Simulation summary

NaBa₂Ta₃O₉ (#164) by r2SCAN+rVV10 → energy of formation -3.13 eV per atom
W26Ge (Im-3m), no spin by r2SCAN → volume 15.9 Å³ per atom
Ga₄SnSb₂Te (#121) by HSE06 → calculated least direct gap 0.67 eV, calculated band gap with spin-orbit coupling 0.45 eV
RaCa₂O₃ (#164) by HSE06 → calculated least direct gap 3.87 eV, calculated band gap with spin-orbit coupling 3.65 eV